Simulation summary

V2Zr (Fd-3m, #227) (lattice fixed to that of ZrFe2) was studied in DFT-PBEsol, where its bulk modulus B equals 249 GPa.